Computed values

formula & case & functional & remark & average cation–NH$_{2}$ bond length for 1-fold coordinated NH$_{2}$ on the positive polar surface [Å] & ⟨q$_{Bader}$⟩ for NH$_{2}$ coordinated by 1 cation on the positive polar face [e] & average bond length of 3-fold coordinated O at the positive polar surface [Å] & average Bader charge of 3-fold coordinated O on the positive polar surface [e] & mean metal–OH distance for OH bonded to 2 metal atoms at the positive polar face [Å] & avg. Bader partial charge of OH (bound to 2 cations, positive polar surface) [e] \\
\hline
a free-standing (101) film of 8 cation layers cut from polar orthorhombic (Pca21) Hf0.5Zr0.5O2 & polar axis c, Hf and Zr in alternate planes, with 1 NH3 taken up on each face per 37 Å² cell & r2SCAN+rVV10 & not checked against measurements; it may have no barrier to the lower form; only metastable & 2.10 & -0.62 & 2.12 & -1.31 & 2.20 & -0.72 \\